Mo2NiSi2 (space group P4/mbm, #127)
functional: GGA-PBEsol
V/N: 13.1 Å^3/atom

tungsten monohydride (space group P6_3/mmc, #194)
functional: HSE06 hybrid DFT
V/N: 8.7 Å^3/atom

Ga3Mo (space group Pm-3m, #221)
functional: AM05
V/N: 15.0 Å^3/atom

CuGa2AsS2 (space group I-4m2)
functional: GGA-PBEsol
V/N: 19.7 Å^3/atom

AuOsRuSc3 (space group I4/mmm, #139)
functional: PET-OMAD-S (machine-learned potential)
V/N: 16.8 Å^3/atom

NiCu4Sn (space group F-43m)
functional: GGA-PBEsol
V/N: 12.9 Å^3/atom

Ni2AuSi (space group P4/mmm)
functional: r2SCAN meta-GGA
V/N: 12.4 Å^3/atom

Ag2CaSiTe4 (space group I-42m)
functional: HSE06 hybrid DFT
V/N: 33.3 Å^3/atom